First-principles data

crystal; space group; theory; mean atomic volume [Å³/atom]
tetragonal As1 Ga5 P2 Sb2; I-4m2; MS1; 24.2